Relaxed structures from a DFT study of cyclo[CCH2CH2CHCHCH2CH2CH] adsorbed on Ir(111) precovered with 3.9 N per nm²

They can include metastable forms and reference structures, such as a clean host or a free molecule. Learned potentials proposed many of the starting structures, and made any amorphous part.

A slab (C8H11Ir96N4), relaxed in rev-vdW-DF2 with the first 64 atoms held:
119
Lattice="10.9144 0 0 -5.4572 9.4522 0 0 0 30" pbc="T T F"
Ir 1.364 0.788 6
Ir 4.093 0.788 6
Ir 6.822 0.788 6
Ir 9.55 0.788 6
Ir 0 3.151 6
Ir 2.729 3.151 6
Ir 5.457 3.151 6
Ir 8.186 3.151 6
Ir -1.364 5.514 6
Ir 1.364 5.514 6
Ir 4.093 5.514 6
Ir 6.822 5.514 6
Ir -2.729 7.877 6
Ir 0 7.877 6
Ir 2.729 7.877 6
Ir 5.457 7.877 6
Ir 0 0 8.228
Ir 2.729 0 8.228
Ir 5.457 0 8.228
Ir 8.186 0 8.228
Ir -1.364 2.363 8.228
Ir 1.364 2.363 8.228
Ir 4.093 2.363 8.228
Ir 6.822 2.363 8.228
Ir -2.729 4.726 8.228
Ir 0 4.726 8.228
Ir 2.729 4.726 8.228
Ir 5.457 4.726 8.228
Ir -4.093 7.089 8.228
Ir -1.364 7.089 8.228
Ir 1.364 7.089 8.228
Ir 4.093 7.089 8.228
Ir 0 1.575 10.456
Ir 2.729 1.575 10.456
Ir 5.457 1.575 10.456
Ir 8.186 1.575 10.456
Ir -1.364 3.938 10.456
Ir 1.364 3.938 10.456
Ir 4.093 3.938 10.456
Ir 6.822 3.938 10.456
Ir -2.729 6.301 10.456
Ir 0 6.301 10.456
Ir 2.729 6.301 10.456
Ir 5.457 6.301 10.456
Ir -4.093 8.665 10.456
Ir -1.364 8.665 10.456
Ir 1.364 8.665 10.456
Ir 4.093 8.665 10.456
Ir 1.364 0.788 12.684
Ir 4.093 0.788 12.684
Ir 6.822 0.788 12.684
Ir 9.55 0.788 12.684
Ir 0 3.151 12.684
Ir 2.729 3.151 12.684
Ir 5.457 3.151 12.684
Ir 8.186 3.151 12.684
Ir -1.364 5.514 12.684
Ir 1.364 5.514 12.684
Ir 4.093 5.514 12.684
Ir 6.822 5.514 12.684
Ir -2.729 7.877 12.684
Ir 0 7.877 12.684
Ir 2.729 7.877 12.684
Ir 5.457 7.877 12.684
Ir -0.004 4.725 14.848
Ir 5.452 9.441 14.848
Ir 5.464 0.011 14.917
Ir 9.539 2.345 14.913
Ir 1.363 2.355 14.91
Ir 4.111 2.365 14.873
Ir 6.813 2.367 14.9
Ir -2.72 4.729 14.905
Ir 2.748 4.725 14.92
Ir 5.449 4.712 14.921
Ir -1.361 7.079 14.855
Ir 1.362 7.081 14.93
Ir 4.099 7.085 14.859
Ir 6.816 7.082 14.907
Ir -2.723 9.44 14.899
Ir 2.736 9.447 14.909
Ir 2.767 1.57 17.044
Ir -0.001 1.586 17.135
Ir 8.121 1.568 17.15
Ir -1.366 3.885 17.12
Ir 1.422 3.891 17.134
Ir 6.867 3.988 17.14
Ir 2.724 6.268 17.133
Ir -4.066 8.67 17.136
Ir -1.358 8.696 17.133
Ir 1.368 8.659 17.058
Ir 4.098 3.874 17.196
Ir 5.491 6.241 17.156
Ir -2.777 6.304 17.158
Ir 0.036 6.311 17.236
Ir 4.042 8.681 17.251
Ir 5.454 1.569 17.402
N 0.091 0.042 18.306
N 0.021 4.593 18.287
N 4.108 6.973 18.304
N -1.454 7.145 18.309
C 7.016 1.921 18.854
H 3.453 1.347 19.207
C 7.187 3.375 19.151
C 4.437 1.877 19.288
C 4.134 3.354 19.309
H 8.264 3.54 19.351
H 3.065 3.513 19.527
H 1.44 9.392 19.703
H 4.699 5.309 19.945
C 6.734 0.988 20.009
C 4.935 4.269 20.211
C 6.455 4.078 20.285
C 5.248 1.19 20.407
H 6.931 5.065 20.405
H 4.798 0.207 20.609
H 7.421 1.199 20.849
H 6.713 3.516 21.204
H 4.527 4.138 21.234
H 5.159 1.782 21.334

A slab (C8H11Ir96N4), relaxed in rev-vdW-DF2 with the first 64 atoms held:
119
Lattice="10.9144 0 0 -5.4572 9.4522 0 0 0 30" pbc="T T F"
Ir 1.364 0.788 6
Ir 4.093 0.788 6
Ir 6.822 0.788 6
Ir 9.55 0.788 6
Ir 0 3.151 6
Ir 2.729 3.151 6
Ir 5.457 3.151 6
Ir 8.186 3.151 6
Ir -1.364 5.514 6
Ir 1.364 5.514 6
Ir 4.093 5.514 6
Ir 6.822 5.514 6
Ir -2.729 7.877 6
Ir 0 7.877 6
Ir 2.729 7.877 6
Ir 5.457 7.877 6
Ir 0 0 8.228
Ir 2.729 0 8.228
Ir 5.457 0 8.228
Ir 8.186 0 8.228
Ir -1.364 2.363 8.228
Ir 1.364 2.363 8.228
Ir 4.093 2.363 8.228
Ir 6.822 2.363 8.228
Ir -2.729 4.726 8.228
Ir 0 4.726 8.228
Ir 2.729 4.726 8.228
Ir 5.457 4.726 8.228
Ir -4.093 7.089 8.228
Ir -1.364 7.089 8.228
Ir 1.364 7.089 8.228
Ir 4.093 7.089 8.228
Ir 0 1.575 10.456
Ir 2.729 1.575 10.456
Ir 5.457 1.575 10.456
Ir 8.186 1.575 10.456
Ir -1.364 3.938 10.456
Ir 1.364 3.938 10.456
Ir 4.093 3.938 10.456
Ir 6.822 3.938 10.456
Ir -2.729 6.301 10.456
Ir 0 6.301 10.456
Ir 2.729 6.301 10.456
Ir 5.457 6.301 10.456
Ir -4.093 8.665 10.456
Ir -1.364 8.665 10.456
Ir 1.364 8.665 10.456
Ir 4.093 8.665 10.456
Ir 1.364 0.788 12.684
Ir 4.093 0.788 12.684
Ir 6.822 0.788 12.684
Ir 9.55 0.788 12.684
Ir 0 3.151 12.684
Ir 2.729 3.151 12.684
Ir 5.457 3.151 12.684
Ir 8.186 3.151 12.684
Ir -1.364 5.514 12.684
Ir 1.364 5.514 12.684
Ir 4.093 5.514 12.684
Ir 6.822 5.514 12.684
Ir -2.729 7.877 12.684
Ir 0 7.877 12.684
Ir 2.729 7.877 12.684
Ir 5.457 7.877 12.684
Ir 5.455 0.018 14.907
Ir 1.366 2.359 14.856
Ir 4.102 2.366 14.917
Ir 6.811 2.358 14.901
Ir 9.544 2.357 14.894
Ir 0.001 4.72 14.894
Ir 2.761 4.707 14.936
Ir 5.454 4.723 14.926
Ir 8.173 4.74 14.909
Ir -1.364 7.089 14.86
Ir 1.369 7.085 14.906
Ir 4.099 7.083 14.865
Ir 6.82 7.085 14.862
Ir -2.724 9.442 14.906
Ir 2.727 9.447 14.876
Ir 5.457 9.444 14.915
Ir -1.365 3.934 17.037
Ir 1.369 8.677 17.043
Ir -0.07 1.543 17.148
Ir 2.748 1.529 17.097
Ir 1.364 3.98 17.134
Ir 6.86 3.959 17.105
Ir -4.088 8.673 17.145
Ir -1.307 8.711 17.142
Ir 8.178 1.552 17.163
Ir 4.157 3.893 17.201
Ir -2.7 6.269 17.214
Ir 0.058 6.272 17.165
Ir 2.686 6.265 17.152
Ir 5.454 6.259 17.212
Ir 4.051 8.716 17.159
Ir 5.478 1.572 17.447
N 1.347 2.355 18.227
N 3.987 7.146 18.298
N -4.088 7.184 18.34
N -1.238 7.157 18.311
C 7.117 1.956 18.86
C 7.267 3.42 19.114
C 4.232 3.365 19.332
H 8.353 3.613 19.269
H 3.618 1.33 19.355
C 4.563 1.895 19.386
H 3.157 3.513 19.529
H 1.556 9.443 19.738
H 4.761 5.348 19.934
C 6.888 1.045 20.039
C 6.557 4.16 20.241
C 5.026 4.315 20.204
H 7.009 5.163 20.296
C 5.435 1.291 20.506
H 4.99 0.331 20.809
H 7.628 1.256 20.832
H 6.856 3.65 21.177
H 4.648 4.185 21.239
H 5.406 1.95 21.39

A slab (C8H11Ir96N4), relaxed in rev-vdW-DF2 with the first 64 atoms held:
119
Lattice="10.9144 0 0 -5.4572 9.4522 0 0 0 30" pbc="T T F"
Ir 1.364 0.788 6
Ir 4.093 0.788 6
Ir 6.822 0.788 6
Ir 9.55 0.788 6
Ir 0 3.151 6
Ir 2.729 3.151 6
Ir 5.457 3.151 6
Ir 8.186 3.151 6
Ir -1.364 5.514 6
Ir 1.364 5.514 6
Ir 4.093 5.514 6
Ir 6.822 5.514 6
Ir -2.729 7.877 6
Ir 0 7.877 6
Ir 2.729 7.877 6
Ir 5.457 7.877 6
Ir 0 0 8.228
Ir 2.729 0 8.228
Ir 5.457 0 8.228
Ir 8.186 0 8.228
Ir -1.364 2.363 8.228
Ir 1.364 2.363 8.228
Ir 4.093 2.363 8.228
Ir 6.822 2.363 8.228
Ir -2.729 4.726 8.228
Ir 0 4.726 8.228
Ir 2.729 4.726 8.228
Ir 5.457 4.726 8.228
Ir -4.093 7.089 8.228
Ir -1.364 7.089 8.228
Ir 1.364 7.089 8.228
Ir 4.093 7.089 8.228
Ir 0 1.575 10.456
Ir 2.729 1.575 10.456
Ir 5.457 1.575 10.456
Ir 8.186 1.575 10.456
Ir -1.364 3.938 10.456
Ir 1.364 3.938 10.456
Ir 4.093 3.938 10.456
Ir 6.822 3.938 10.456
Ir -2.729 6.301 10.456
Ir 0 6.301 10.456
Ir 2.729 6.301 10.456
Ir 5.457 6.301 10.456
Ir -4.093 8.665 10.456
Ir -1.364 8.665 10.456
Ir 1.364 8.665 10.456
Ir 4.093 8.665 10.456
Ir 1.364 0.788 12.684
Ir 4.093 0.788 12.684
Ir 6.822 0.788 12.684
Ir 9.55 0.788 12.684
Ir 0 3.151 12.684
Ir 2.729 3.151 12.684
Ir 5.457 3.151 12.684
Ir 8.186 3.151 12.684
Ir -1.364 5.514 12.684
Ir 1.364 5.514 12.684
Ir 4.093 5.514 12.684
Ir 6.822 5.514 12.684
Ir -2.729 7.877 12.684
Ir 0 7.877 12.684
Ir 2.729 7.877 12.684
Ir 5.457 7.877 12.684
Ir 4.098 2.364 14.844
Ir -4.088 7.083 14.847
Ir 5.47 0.011 14.891
Ir 8.189 0.003 14.856
Ir -1.364 2.366 14.931
Ir 1.368 2.371 14.888
Ir 6.826 2.362 14.918
Ir -2.723 4.722 14.919
Ir -0.007 4.719 14.861
Ir 2.73 4.712 14.897
Ir 5.479 4.711 14.937
Ir -1.368 7.071 14.893
Ir 1.373 7.082 14.923
Ir 4.102 7.093 14.892
Ir -2.713 9.445 14.926
Ir 5.453 9.447 14.886
Ir 0.071 1.538 17.064
Ir 5.457 1.556 17.124
Ir 1.372 3.932 17.137
Ir -2.725 6.319 17.133
Ir 2.778 6.269 17.064
Ir 5.398 6.28 17.146
Ir -1.302 8.629 17.068
Ir -4.099 8.724 17.145
Ir 4.092 8.663 17.131
Ir 2.694 1.554 17.16
Ir 8.201 1.615 17.228
Ir 6.857 3.926 17.17
Ir 4.088 3.985 17.165
Ir -0.002 6.334 17.159
Ir 1.323 8.644 17.162
Ir -1.39 3.898 17.285
N 6.781 7.119 18.242
N 4.102 2.36 18.267
N 0.1 4.778 18.322
N 2.716 9.35 18.312
C 8.634 2.835 18.906
C 7.356 3.527 19.241
H -2.159 6.018 19.363
H 6.585 2.789 19.534
H -0.385 2.043 19.594
H 9.098 1.117 20.049
C 9.487 2.148 19.959
H 6.395 5.265 20.024
C 7.299 4.68 20.257
C -2.447 5.659 20.383
H -2.827 6.585 20.852
C -1.173 5.278 21.054
H 7.095 4.236 21.248
H -0.488 6.125 21.177
C -1.423 2.76 21.373
C -0.727 4.085 21.474
H 8.455 2.813 21.739
H 0.281 4.058 21.9
H -0.912 2.035 22.026

A slab (C8H11Ir96N4), relaxed in rev-vdW-DF2 with the first 64 atoms held:
119
Lattice="10.9144 0 0 -5.4572 9.4522 0 0 0 30" pbc="T T F"
Ir 1.364 0.788 6
Ir 4.093 0.788 6
Ir 6.822 0.788 6
Ir 9.55 0.788 6
Ir 0 3.151 6
Ir 2.729 3.151 6
Ir 5.457 3.151 6
Ir 8.186 3.151 6
Ir -1.364 5.514 6
Ir 1.364 5.514 6
Ir 4.093 5.514 6
Ir 6.822 5.514 6
Ir -2.729 7.877 6
Ir 0 7.877 6
Ir 2.729 7.877 6
Ir 5.457 7.877 6
Ir 0 0 8.228
Ir 2.729 0 8.228
Ir 5.457 0 8.228
Ir 8.186 0 8.228
Ir -1.364 2.363 8.228
Ir 1.364 2.363 8.228
Ir 4.093 2.363 8.228
Ir 6.822 2.363 8.228
Ir -2.729 4.726 8.228
Ir 0 4.726 8.228
Ir 2.729 4.726 8.228
Ir 5.457 4.726 8.228
Ir -4.093 7.089 8.228
Ir -1.364 7.089 8.228
Ir 1.364 7.089 8.228
Ir 4.093 7.089 8.228
Ir 0 1.575 10.456
Ir 2.729 1.575 10.456
Ir 5.457 1.575 10.456
Ir 8.186 1.575 10.456
Ir -1.364 3.938 10.456
Ir 1.364 3.938 10.456
Ir 4.093 3.938 10.456
Ir 6.822 3.938 10.456
Ir -2.729 6.301 10.456
Ir 0 6.301 10.456
Ir 2.729 6.301 10.456
Ir 5.457 6.301 10.456
Ir -4.093 8.665 10.456
Ir -1.364 8.665 10.456
Ir 1.364 8.665 10.456
Ir 4.093 8.665 10.456
Ir 1.364 0.788 12.684
Ir 4.093 0.788 12.684
Ir 6.822 0.788 12.684
Ir 9.55 0.788 12.684
Ir 0 3.151 12.684
Ir 2.729 3.151 12.684
Ir 5.457 3.151 12.684
Ir 8.186 3.151 12.684
Ir -1.364 5.514 12.684
Ir 1.364 5.514 12.684
Ir 4.093 5.514 12.684
Ir 6.822 5.514 12.684
Ir -2.729 7.877 12.684
Ir 0 7.877 12.684
Ir 2.729 7.877 12.684
Ir 5.457 7.877 12.684
Ir 4.095 7.083 14.844
Ir 0.011 0 14.91
Ir 2.745 0.006 14.907
Ir -1.341 2.368 14.897
Ir 1.367 2.375 14.908
Ir 4.079 2.353 14.912
Ir 6.83 2.36 14.925
Ir -2.72 4.721 14.861
Ir 0.004 4.724 14.909
Ir 2.741 4.717 14.914
Ir 5.45 4.721 14.918
Ir -1.358 7.077 14.873
Ir 1.366 7.09 14.902
Ir 6.825 7.076 14.921
Ir -0.004 9.445 14.852
Ir 2.734 9.444 14.888
Ir -4.056 8.635 17.041
Ir 8.255 1.542 17.061
Ir -1.317 3.865 17.145
Ir 2.709 6.318 17.111
Ir 5.472 6.28 17.134
Ir 1.415 8.684 17.124
Ir 2.699 1.53 17.162
Ir 0.021 1.566 17.212
Ir 5.475 1.625 17.152
Ir 4.095 3.867 17.18
Ir 6.77 3.899 17.161
Ir 1.381 3.958 17.232
Ir -2.756 6.29 17.223
Ir 0.05 6.275 17.152
Ir -1.372 8.672 17.201
Ir 4.112 8.707 17.164
N 5.571 0.064 18.292
N 8.207 4.564 18.287
N -1.261 7.025 18.336
N 4.109 7.088 18.273
C 1.952 3.995 19.055
H 2.12 0 19.217
C 2.088 1.112 19.206
C 3.409 3.941 19.211
C 0.614 1.469 19.293
H 3.789 4.927 19.544
H 0.036 0.58 19.596
H 4.942 2.637 19.928
H -0.879 2.857 19.971
C 0.167 2.611 20.2
C 3.898 2.864 20.194
C 1.024 3.914 20.211
H 0.345 4.783 20.161
C 3.09 1.545 20.293
H 3.822 0.729 20.384
H 2.523 1.55 21.243
H 0.17 2.224 21.236
H 3.939 3.318 21.201
H 1.593 3.989 21.153

A slab (C8H11Ir96N4), relaxed in rev-vdW-DF2 with the first 64 atoms held:
119
Lattice="10.9144 0 0 -5.4572 9.4522 0 0 0 30" pbc="T T F"
Ir 1.364 0.788 6
Ir 4.093 0.788 6
Ir 6.822 0.788 6
Ir 9.55 0.788 6
Ir 0 3.151 6
Ir 2.729 3.151 6
Ir 5.457 3.151 6
Ir 8.186 3.151 6
Ir -1.364 5.514 6
Ir 1.364 5.514 6
Ir 4.093 5.514 6
Ir 6.822 5.514 6
Ir -2.729 7.877 6
Ir 0 7.877 6
Ir 2.729 7.877 6
Ir 5.457 7.877 6
Ir 0 0 8.228
Ir 2.729 0 8.228
Ir 5.457 0 8.228
Ir 8.186 0 8.228
Ir -1.364 2.363 8.228
Ir 1.364 2.363 8.228
Ir 4.093 2.363 8.228
Ir 6.822 2.363 8.228
Ir -2.729 4.726 8.228
Ir 0 4.726 8.228
Ir 2.729 4.726 8.228
Ir 5.457 4.726 8.228
Ir -4.093 7.089 8.228
Ir -1.364 7.089 8.228
Ir 1.364 7.089 8.228
Ir 4.093 7.089 8.228
Ir 0 1.575 10.456
Ir 2.729 1.575 10.456
Ir 5.457 1.575 10.456
Ir 8.186 1.575 10.456
Ir -1.364 3.938 10.456
Ir 1.364 3.938 10.456
Ir 4.093 3.938 10.456
Ir 6.822 3.938 10.456
Ir -2.729 6.301 10.456
Ir 0 6.301 10.456
Ir 2.729 6.301 10.456
Ir 5.457 6.301 10.456
Ir -4.093 8.665 10.456
Ir -1.364 8.665 10.456
Ir 1.364 8.665 10.456
Ir 4.093 8.665 10.456
Ir 1.364 0.788 12.684
Ir 4.093 0.788 12.684
Ir 6.822 0.788 12.684
Ir 9.55 0.788 12.684
Ir 0 3.151 12.684
Ir 2.729 3.151 12.684
Ir 5.457 3.151 12.684
Ir 8.186 3.151 12.684
Ir -1.364 5.514 12.684
Ir 1.364 5.514 12.684
Ir 4.093 5.514 12.684
Ir 6.822 5.514 12.684
Ir -2.729 7.877 12.684
Ir 0 7.877 12.684
Ir 2.729 7.877 12.684
Ir 5.457 7.877 12.684
Ir 5.458 0.015 14.92
Ir 9.549 2.337 14.91
Ir 1.367 2.353 14.863
Ir 4.105 2.362 14.91
Ir 6.812 2.359 14.899
Ir -2.73 4.727 14.895
Ir 0 4.719 14.898
Ir 2.756 4.71 14.93
Ir 5.448 4.71 14.905
Ir -1.36 7.09 14.852
Ir 1.369 7.09 14.903
Ir 4.1 7.083 14.864
Ir 6.819 7.085 14.908
Ir -2.724 9.448 14.907
Ir 2.736 9.446 14.897
Ir 5.456 9.447 14.871
Ir -1.361 3.923 17.037
Ir 2.772 1.56 17.099
Ir 8.15 1.564 17.132
Ir 1.371 3.994 17.131
Ir 6.866 3.989 17.126
Ir 5.488 6.237 17.141
Ir 2.687 6.256 17.148
Ir -1.353 8.7 17.137
Ir 1.375 8.664 17.053
Ir -0.056 1.597 17.225
Ir 4.167 3.875 17.212
Ir -2.752 6.289 17.151
Ir 0.042 6.276 17.168
Ir -4.082 8.649 17.151
Ir 4.042 8.67 17.227
Ir 5.483 1.551 17.454
N 1.447 2.423 18.264
N 4.095 6.959 18.29
N -1.357 7.097 18.273
N -5.372 9.39 18.346
C 7.128 1.954 18.856
C 7.284 3.417 19.118
C 4.257 3.349 19.341
H 8.373 3.601 19.276
H 3.64 1.315 19.376
C 4.585 1.879 19.399
H 3.181 3.497 19.538
H 1.597 9.443 19.742
H 4.786 5.335 19.931
C 6.918 1.044 20.038
C 5.049 4.305 20.209
C 6.578 4.148 20.253
H 7.036 5.148 20.318
C 5.465 1.276 20.512
H 5.028 0.311 20.809
H 7.66 1.268 20.826
H 6.873 3.629 21.185
H 4.666 4.181 21.242
H 5.432 1.927 21.401

A slab (Ir96N4), relaxed in rev-vdW-DF2 with the first 64 atoms held:
100
Lattice="10.9144 0 0 -5.4572 9.4522 0 0 0 30" pbc="T T F"
Ir 1.364 0.788 6
Ir 4.093 0.788 6
Ir 6.822 0.788 6
Ir 9.55 0.788 6
Ir 0 3.151 6
Ir 2.729 3.151 6
Ir 5.457 3.151 6
Ir 8.186 3.151 6
Ir -1.364 5.514 6
Ir 1.364 5.514 6
Ir 4.093 5.514 6
Ir 6.822 5.514 6
Ir -2.729 7.877 6
Ir 0 7.877 6
Ir 2.729 7.877 6
Ir 5.457 7.877 6
Ir 0 0 8.228
Ir 2.729 0 8.228
Ir 5.457 0 8.228
Ir 8.186 0 8.228
Ir -1.364 2.363 8.228
Ir 1.364 2.363 8.228
Ir 4.093 2.363 8.228
Ir 6.822 2.363 8.228
Ir -2.729 4.726 8.228
Ir 0 4.726 8.228
Ir 2.729 4.726 8.228
Ir 5.457 4.726 8.228
Ir -4.093 7.089 8.228
Ir -1.364 7.089 8.228
Ir 1.364 7.089 8.228
Ir 4.093 7.089 8.228
Ir 0 1.575 10.456
Ir 2.729 1.575 10.456
Ir 5.457 1.575 10.456
Ir 8.186 1.575 10.456
Ir -1.364 3.938 10.456
Ir 1.364 3.938 10.456
Ir 4.093 3.938 10.456
Ir 6.822 3.938 10.456
Ir -2.729 6.301 10.456
Ir 0 6.301 10.456
Ir 2.729 6.301 10.456
Ir 5.457 6.301 10.456
Ir -4.093 8.665 10.456
Ir -1.364 8.665 10.456
Ir 1.364 8.665 10.456
Ir 4.093 8.665 10.456
Ir 1.364 0.788 12.684
Ir 4.093 0.788 12.684
Ir 6.822 0.788 12.684
Ir 9.55 0.788 12.684
Ir 0 3.151 12.684
Ir 2.729 3.151 12.684
Ir 5.457 3.151 12.684
Ir 8.186 3.151 12.684
Ir -1.364 5.514 12.684
Ir 1.364 5.514 12.684
Ir 4.093 5.514 12.684
Ir 6.822 5.514 12.684
Ir -2.729 7.877 12.684
Ir 0 7.877 12.684
Ir 2.729 7.877 12.684
Ir 5.457 7.877 12.684
Ir -1.354 2.361 14.91
Ir 1.362 2.357 14.912
Ir 4.096 2.36 14.864
Ir 6.827 2.37 14.886
Ir -2.706 4.74 14.904
Ir 0.002 4.73 14.858
Ir 2.732 4.734 14.905
Ir 5.46 4.739 14.903
Ir -4.095 7.093 14.915
Ir -1.363 7.081 14.861
Ir 1.36 7.081 14.936
Ir 4.099 7.095 14.863
Ir -2.732 9.44 14.911
Ir -0.002 9.434 14.897
Ir 2.748 9.443 14.911
Ir 5.455 9.443 14.853
Ir 0.017 1.593 17.141
Ir 2.802 1.596 17.077
Ir 5.471 1.561 17.076
Ir 8.145 1.594 17.076
Ir 4.114 3.874 17.068
Ir 6.844 3.936 17.086
Ir 2.725 6.264 17.139
Ir -4.059 8.675 17.138
Ir 1.371 8.697 17.069
Ir -1.392 3.875 17.162
Ir 1.44 3.891 17.154
Ir 5.499 6.221 17.173
Ir -2.78 6.292 17.154
Ir 0.037 6.307 17.227
Ir -1.357 8.719 17.16
Ir 4.045 8.681 17.255
N 0.097 0.045 18.298
N 0.016 4.591 18.282
N 4.109 6.962 18.299
N -1.45 7.142 18.291
